DFT results

bixbyite indium sesquioxide, In-site Al paired with O-site N, charge 0, spin 1/2, on the In site with 6 O at a mean 2.18 Å, about C1 symmetry, nucleus: In with 1 N at 2.16 Å and 5 O at 2.16 to 2.24 Å, 2.16 Å from the atom with the most spin by r2SCAN on HSE06 geometries (remark: the isotropic part lacks core polarization) → isotropic ¹¹⁵In hyperfine coupling a -207 MHz, axial ¹¹⁵In hyperfine coupling b (A∥ = a + 2b) -1.74 MHz
indium gallium zinc oxide (InGaZnO$_4$) [P2/m, No. 10], Zn-site Li paired with Zn-site Mg, Ga and Zn ordered in rows, charge 0, spin 1/2, about C1 symmetry, nucleus: In with 6 O at 2.14 to 2.26 Å, 3.11 Å from the atom with the most spin by PBEsol on HSE06 geometries (remark: the isotropic part lacks core polarization) → isotropic ¹¹⁵In hyperfine coupling a -16.8 MHz, axial ¹¹⁵In hyperfine coupling b (A∥ = a + 2b) -0.28 MHz